{"compound": "clean Pt(111)", "system": "one impact of a neutral 14.3 eV Xe atom, polar angle of incidence 45°, impact parameters of 1.09 Å and 1.00 Å with respect to two first-layer Pt atoms, surface temperature 0 K, depth counted downward from the top host atom", "method": "r²SCAN molecular dynamics", "remark": "one trajectory, not a mean", "instantaneous slab kinetic energy (t = 87.7 fs) [eV]": 2.10, "instantaneous slab kinetic energy (t = 96.1 fs) [eV]": 4.56, "instantaneous slab kinetic energy (t = 137.8 fs) [eV]": 3.36, "instantaneous slab kinetic energy (t = 177.6 fs) [eV]": 2.71, "instantaneous slab kinetic energy (t = 236.9 fs) [eV]": 2.38, "instantaneous slab kinetic energy (t = 276.5 fs) [eV]": 2.07}